{"formula": "amorphous SiO2 with 4.1 OH per nm²", "case": "(cyclopentadienyl)trimethoxohafnium adsorbed on a full inhibitor layer of acetic acid (bound by AcOH + OH* → C2H3O2* + H2O; 3.4 per nm²), less one molecule per cell,, 1.45 nm² cell", "xc": "HSE06-D3(BJ)//r²SCAN+rVV10", "remark": "not checked against measurements; one patch of a glass that a learned potential made; the slab has a lower form", "molecular adsorption energy (negative if bound) [eV]": -1.04}
{"formula": "Ru(0001) + (2×2)-O_hcp at θ = 1/4", "case": "tetrakis(dimethylamido)hafnium adsorbed, cell footprint 1.01 nm²", "xc": "RPBE//r²SCAN+rVV10", "remark": "not checked against measurements; crowded by its periodic images", "molecular adsorption energy (negative if bound) [eV]": 0.80}
{"formula": "bare W(110) slab", "case": "dicarbonyl(methylcyclopentadienyl)(nitrosyl)molybdenum adsorbed on a full inhibitor layer of bis(dimethylamino)dimethylsilane (bound by SiMe2(NMe2)2 → SiC4H12N* + C2H6N*; 1.3 per nm²), cell footprint 1.48 nm²", "xc": "optB88-vdW//r²SCAN+rVV10", "remark": "not checked against measurements", "molecular adsorption energy (negative if bound) [eV]": -0.51}
{"formula": "a-Al2O3 slab with 7.2 surface OH per nm²", "case": "trimethylaluminium adsorbed on a full inhibitor layer of (dimethylamino)trimethylsilane (bound by SiMe3(NMe2) + H* → SiC3H9* + C2H7N; 2.7 per nm²), cell footprint 1.11 nm²", "xc": "HSE06-D3(BJ)//r²SCAN+rVV10", "remark": "not checked against measurements; one patch of a glass that a learned potential made; the slab has a lower form", "molecular adsorption energy (negative if bound) [eV]": -0.85}
{"formula": "amorphous Si3N4 with 4.3 NH2 and 4.3 NH per nm²", "case": "methylsilane adsorbed, 1.16 nm² cell", "xc": "ωB97M-V//r²SCAN+rVV10", "remark": "not checked against measurements; one patch of a glass that a learned potential made; the slab has a lower form", "molecular adsorption energy (negative if bound) [eV]": -0.47}